Simulation summary

HSE06 on r2SCAN geometries predicts that Al on Si's site at the Si core of the Frank partial of vacancy type in SiC (space group P63mc) (4H polytype, Burgers vector 1/4[0001], line along ⟨11-20⟩, fault plane (0001), lowest core structure found, one defect per 12.3 Å of line) (remark: not checked against measurements) has a most stable charge state (at the core, Fermi level at mid-gap) of 0.00 e, a most stable charge state (in the bulk, Fermi level at mid-gap) of -1 e, a transition level above the bulk valence band (+1/0, at the core) of 1.38 eV and a transition level above the bulk valence band (0/-1, at the core) of 1.69 eV. HSE06 on r2SCAN geometries gives substitutional W on the Si site at the interstitial-type Frank partial dislocation in silicon (space group Fd-3m, No. 227) (Burgers vector 1/3⟨111⟩, line along ⟨110⟩, fault plane (111), core structure: 5/7 ring, with every atom fourfold, one defect per 15.4 Å of line) (remark: not checked against measurements) a most stable charge state (at the core, Fermi level at mid-gap) of 0.00 e, a most stable charge state (in the bulk, Fermi level at mid-gap) of 0.00 e, a transition level above the bulk valence band (0/-1, at the core) of 0.75 eV and a transition level above the bulk valence band (0/-1, in the bulk) of 1.11 eV.